Computed values

When the dissociation of CF3OCH3 into CH3OCF2 and F in the gas phase (parent molecule: methyl trifluoromethyl ether) is calculated with ωB97M-V//ωB97X-D3(BJ) (remark: not checked against measurements), the ΔE_diss(0 K) is 5.51 eV.